DFT results

formula & symmetry & functional & shear modulus G [GPa] & Young's modulus E [GPa] & negative ratio of transverse to axial strain & ρ [g cm⁻³] & modulus of hydrostatic compression [GPa] & universal elastic anisotropy index \\
\hline
Cu2FeGa & P4/mmm & DFT (r2SCAN) & 65.0 & 170 & 0.31 & 8.61 & 145 & 0.59 \\